crystal	case	functional	remark	result
one Ne atom on ML h-BN (freestanding, no defects)	translocation transition state	r2SCAN+rVV10	bonds of the sheet break open	net spin moment 0.00 μB
N(Si)2 dangling-bond defect near the Si(001)/Si3N4 interface	within non-crystalline Si3N4, 0.1 Å from interface no. 2	HSE06	one site in one model	net spin moment (charge state +1) 0.00 μB; length of the N atom's shortest bond, to N (charge state +1) 1.508 Å; intrinsic atomic orbital (IAO) charge of the N atom (charge state +1) -0.72 e
V_O centre in the near-interface region of the Al2O3/4H-SiC(0001) system	4H-SiC(0001)/a-Al2O3, Si face, interface 1, 2.9 Å into a-Al2O3, site coordinated by 3 Al	HSE06	one site in one model	net spin moment (charge state +1) 1 μB; shortest distance across the vacancy, Al-Al (charge state +1) 3.04 Å; largest Hirshfeld spin of one atom, on Al (charge state +1) 0.34 μB
one Xe atom on free-standing monolayer h-BN with a ten-atom hole (two fused rings) whose 8 rim atoms each carry one H	the relaxed defect's two sides differ, and one is called the upper, in its physisorption well on the upper side	r2SCAN+rVV10	-	net spin moment 0.00 μB